Task: estimate the r2SCAN+rVV10 result for Al2SrTe4 [I422] (calculated at 300 K).
Answer: phononic part of the thermal conductivity 1.7 W/mK, isotopically pure lattice thermal conductivity 1.7 W/mK, lattice thermal conductivity at a crystallite size of 100 nm 1.3 W/mK, lattice contribution to the thermal diffusivity 1.4 mm²/s, isochoric heat capacity per unit volume 1.18 MJ/(m³ K) and anharmonic phonon linewidth as a percentage of phonon frequency (weighted by heat capacity) 1.4

Q: What does HSE06 + spin-orbit coupling give for holes in BaSrTe2 [R-3m]?
A: The absolute Seebeck coefficient S(T = 900 K) at doping level N = 1e+18 cm⁻³ is 620 uV/K, the absolute Seebeck coefficient S(T = 900 K) at doping level N = 1e+19 cm⁻³ is 422 uV/K, the absolute Seebeck coefficient S(T = 900 K) at doping level N = 1e+20 cm⁻³ is 232 uV/K and the absolute Seebeck coefficient S(T = 900 K) at doping level N = 1e+21 cm⁻³ is 90 uV/K.

Task: estimate the r2SCAN + spin-orbit coupling result for hole carriers in AlGa3N4 [P-43m].
Answer: absolute Seebeck coefficient S(T = 300 K) at doping level N = 1e+18 cm⁻³ 676 uV/K, absolute Seebeck coefficient S(T = 300 K) at doping level N = 1e+19 cm⁻³ 478 uV/K, absolute Seebeck coefficient S(T = 300 K) at doping level N = 1e+20 cm⁻³ 282 uV/K and absolute Seebeck coefficient S(T = 300 K) at doping level N = 1e+21 cm⁻³ 105 uV/K

Q: What does r2SCAN+U give for Ba4FeO8Ru [Cmmm]?
A: The phonon free energy at 50 K is 50 meV per atom, the phonon free energy at 100 K is 47 meV per atom, the phonon free energy at 200 K is 34 meV per atom, the phonon free energy at 298 K is 12 meV per atom, the phonon free energy at 600 K is -94 meV per atom and the phonon free energy at 1000 K is -293 meV per atom.

Q: What does r2SCAN+U give for F7MnRbZr [Cmcm] (remark: has imaginary modes; without LO-TO splitting)?
A: The highest-frequency Γ mode without LO–TO splitting is 583 1/cm.

Q: What does HSE06 + spin-orbit coupling give for hole carriers in As2Ba4S [I-42d]?
A: The maximum PF/τ at 300 K is 11 ×10¹⁰ W/(m K² s), the maximum PF/τ at 600 K is 17 ×10¹⁰ W/(m K² s) and the maximum PF/τ at 900 K is 18 ×10¹⁰ W/(m K² s).

Q: What does r2SCAN+rVV10 and r2SCAN give for CdZn3Se4 [Amm2]?
A: The maximum longitudinal piezoelectric coefficient e33* is 0.12 C/m², the max. longitudinal piezo coefficient d is 1.8 pC/N, the largest shear piezoelectric modulus d is 3.3 pC/N, the absolute hydrostatic piezoelectric constant dh is 0.1 pC/N, the maximum g33 over all directions is 20.6 mV m/N and the max. thickness-mode k² is 0.2 %.

Q: What does r2SCAN give for CuGeHf [I4/mmm]?
A: The phonon free energy at 50 K is 29 meV per atom, the phonon free energy at 100 K is 25 meV per atom, the phonon free energy at 200 K is 6 meV per atom, the phonon free energy at 298 K is -24 meV per atom, the phonon free energy at 600 K is -160 meV per atom and the phonon free energy at 1000 K is -400 meV per atom.

Q: What does r2SCAN give for Mo3W [Fm-3m]?
A: The phonon free energy at 50 K is 35 meV per atom, the phonon free energy at 100 K is 33 meV per atom, the phonon free energy at 200 K is 18 meV per atom, the phonon free energy at 298 K is -7 meV per atom, the phonon free energy at 600 K is -127 meV per atom and the phonon free energy at 1000 K is -345 meV per atom.

Task: estimate the r2SCAN result for Ba2O7Sb2 [Imma].
Answer: centroid of the Ba-projected phonon DOS 108 1/cm, centroid of the Sb-projected phonon DOS 228 1/cm and centroid of the O-projected phonon DOS 414 1/cm

Q: What does r2SCAN+rVV10 give for CdBeTe2 [Pna21]?
A: The spontaneous polarisation is 51.1 μC/cm2, the upper bound on the polarization switching barrier is 234 meV per atom, the upper bound on the polar well depth is 234 meV per atom, the upper limit of the intrinsic coercive field is 40.1 MV/cm and the energy difference ΔE (non-polar reference minus polar structure) is 234 meV per atom.

Task: estimate the r2SCAN result for NO2SrTa [Ima2].
Answer: powder SHG coefficient 5.29 pm/V, d_max for E(2ω) ∥ E(ω) 9.40 pm/V and Miller's delta 0.027 pm/V